DFT results

DFT (r2SCAN) gives AgScV2Te4 (P21/m) a compression modulus of 45 GPa.